Simulation summary

formula & space group & system & theory & remark & result \\
\hline
hydroxylated wurtzite ZnO(0001), with 5.6 bridging OH per nm² & - & surface Zn atom (bonded to 3 O, and to O of the adsorbate; 1.2 Å below the adsorbate-free surface's top heavy atom) beside the adsorbed product of the step O-SnCl3* + H2O → O-SnCl2(OH)* + HCl (earlier: SnCl4 binds at O-H and loses Cl as HCl), coverage 0.92 per nm² & r2SCAN on r2SCAN+rVV10 geometries & the slab has an unscreened polarization field; the product may have lower forms & Bader atomic charge q(Zn) in the electronic ground state 1.29 e; Bader charge of Zn with the core hole (hole charge included) 1.88 e \\
AlTi$_{2}$C & P6$_{3}$/mmc & Zn$_\text{Ti}$ & r²SCAN & - & Bader charge on Zn 0.29 e; magnetic moment on the Zn atom 0 Bohr magnetons; Ω$_{rel}$ -0.8 Å^3; d$_{min}$(Zn-C) 2.22 Å; d$_{min}$(Zn-Al) 2.84 Å \\
zirconium disilicide & Cmcm & interstitial Zn (Zn$_\text{i}$) diffusion, axes c < a < b & r²SCAN & - & q$_{Bader}$(Zn) at the transition state -0.24 e; m_Zn at the TS 0 Bohr magnetons; relaxation volume ΔV$_{rel}$ at the transition state 18.1 Å^3; minimum Zn-Si distance at the transition state 2.27 Å; minimum Zn-Zr distance at the transition state 2.70 Å \\
bare amorphous InGaZnO4 & - & surface Zn atom (bonded to 3 O, and to C of the adsorbate; 1.1 Å below the adsorbate-free surface's top heavy atom; one of 2 alike) beside adsorbed InCp (with a ligand detached from its metal), coverage 0.86 per nm² & r2SCAN on r2SCAN+rVV10 geometries & one small patch, and a learned potential made the glass; partly dissociated, with a bond stretched by over 18% & Bader atomic charge q(Zn) in the electronic ground state 1.25 e; Bader charge of Zn with the core hole (hole charge included) 1.79 e \\